{"compound": "Pd2Te2SeS", "system": "freestanding sheet", "method": "optB88-vdW", "remark": "doubtful", "electron work function [eV]": 6.1}
{"compound": "Sc2RuZn2 (101)", "space_group": "I4/mmm, #139", "system": "12.6 Å thick film", "method": "HSE06", "electron work function [eV]": 3.1}
{"compound": "Au4CuGa", "system": "(010) surface slab, ~11 Å thick ({001} of the parent tetragonal lattice), outermost Au replaced by Ag", "method": "HSEsol", "remark": "doubtful", "electron work function [eV]": 4.3}
{"compound": "BaAu (100)", "space_group": "Pnma, #62", "system": "16.5 Å thick film", "method": "rMS-RPBEl", "electron work function [eV]": 1.8}
{"compound": "CaYCu2Ge2 (11-20)", "space_group": "P-3m1, #164", "system": "6.3 Å thick film", "method": "HISS", "electron work function [eV]": 4.2}
{"compound": "WAs2 (010)", "space_group": "C2/m, #12", "system": "4.9 Å thick film", "method": "LDA", "electron work function [eV]": 4.9}
{"compound": "La3ZnIn2 (110)", "space_group": "P4/mmm, #123", "system": "5.3 Å thick film", "method": "r2SCAN+SOC", "electron work function [eV]": 2.9}
{"compound": "Y3ScIn4", "system": "(110) surface slab, around 10 Å in thickness", "method": "r2SCAN", "electron work function [eV]": 3.5}
{"compound": "Ru3RhAl4 (110)", "space_group": "P4/mmm, #123", "system": "10.5 Å thick film", "method": "r2SCAN+SOC", "electron work function [eV]": 4.8}
{"compound": "Ti2Au (001)", "space_group": "I4/mmm, #139", "system": "5.6 Å thick film", "method": "PBEsol", "electron work function [eV]": 4.1}
{"compound": "Sc6CN2", "space_group": "C2/m", "system": "(100) surface, 13.7 Å film", "method": "PBEsol", "electron work function [eV]": 2.8}
{"compound": "NiAuSnSb", "system": "(11-20) surface slab, approximately 10 Å thick, indexed in the ordered unit cell, with In on the outermost Sn sites", "method": "HSEsol", "electron work function [eV]": 4.7}